Calculated properties

Crystal  Space group  Functional  Computed band gap [eV]
Zn$_{4}$SeTe$_{3}$  P4/mmm  HISS  0.00
PbBiO$_{2}$F  P2$_{1}$/m  DD-r²SCANH  4.02